{"formula": "hydrogen-terminated Si(001) 2×1 surface", "case": "band of the symmetric B-H stretch of BH2 bonded to Ge and Si (one mode per cell) at the reacting site after the step BH3(g) + H* → BH2* + H2(g) (at a surface Ge atom next to Si), cell area 2.4 nm²", "xc": "r2SCAN+rVV10", "remark": "not checked against measurements; the product may have lower forms", "infrared intensity per cell for polarization perpendicular to the surface [km/mol]": 3.7}
{"formula": "alpha-cristobalite SiO2 (101) surface carrying 4.9 × 10¹⁴ single silanols/cm²", "case": "band of the symmetric C-H stretch of CH3 bonded to Si (3 modes per cell) at the reacting site before the step O-SiMe3* + ZrCp(NMe2)3 → O-Zr(C5H5)(NMe2)2* + SiMe3(NMe2) (earlier: SiMe3(NMe2) binds at O-H and loses NMe2 as HNMe2), cell area 1.6 nm²", "xc": "DFT-PBEsol", "remark": "not checked against measurements; rough, from few k-points", "integrated IR absorption intensity per cell, summed over both in-plane polarisations [km/mol]": 6.8}
{"formula": "β-Si3N4(0001) with 6.0 NH2 and 6.0 NH per nm²", "case": "band of the rock of NH2 bonded to Si (the higher in wavenumber of 2 such; 2 modes per cell) at the reacting site after the step N-H* + MoCl5 → N-MoCl4* + HCl, 1.5 nm² cell", "xc": "rev-vdW-DF2", "remark": "not checked against measurements; other bonds also changed, which the equation doesn't show; the product may have lower forms", "infrared intensity per cell for polarization perpendicular to the surface [km/mol]": 28}
{"formula": "α-Al2O3(0001) (hydroxylated, bridging OH: 15.3 nm⁻²)", "case": "band of the O-H stretch of weakly hydrogen-bonded OH bonded to two Al (2 modes per cell) at the reacting site before the step O-H* + O-HfCl3* → (O)2HfCl2* + HCl (earlier: HfCl4 binds at O-H and loses Cl as HCl), cell area 1.4 nm²", "xc": "DFT-PBEsol", "remark": "not checked against measurements; rough, from few k-points", "integrated IR absorption intensity per cell, summed over both in-plane polarisations [km/mol]": 300}